{"formula": "zinc blende gallium monoarsenide", "sg": "#216", "case": "Te_As-Zn_Ga pair, charge 0, atom: Te with 3 Ga at 2.65 Å and 1 Zn at 2.68 Å, part of the defect", "xc": "DFT-r2SCAN", "Bader charge of Te (ground state) [e]": -0.50}
{"formula": "zinc-blende CdTe", "sg": "F-43m", "case": "vacancy of Cd next to interstitial H, charge +1", "xc": "DFT-r2SCAN", "Bader charge of Te (one atom 2.4 Å from the defect's centre) [e]": -0.12, "Bader charge of Te (mean over 2 atoms 2.7 Å from the defect's centre) [e]": -0.30, "Bader charge of Te (one atom 2.8 Å from the defect's centre) [e]": -0.55, "Bader charge of Cd (mean over 3 atoms 4.2 Å from the defect's centre) [e]": 0.59, "Bader charge of Cd (mean over 2 atoms 4.6 Å from the defect's centre) [e]": 0.59, "Bader charge of Cd (mean over 2 atoms 4.7 Å from the defect's centre) [e]": 0.58}